DFT-r2SCAN gives HfO2 [P21/c] (baddeleyite phase, a < b < c, β = 100°, equibiaxial tensile strain in the (010) plane, relaxed along the plane normal) (remark: past the first instability in r2SCAN) a separation of the hafnium–oxygen neighbours most extended by the load when biaxially strained by 5% of 2.441 Å, a separation of the hafnium–oxygen neighbours most extended by the load when biaxially strained by 6% of 2.526 Å, a separation of the hafnium–oxygen neighbours most extended by the load when biaxially strained by 7% of 2.642 Å and a separation of the hafnium–oxygen neighbours most extended by the load when biaxially strained by 8% of 2.777 Å.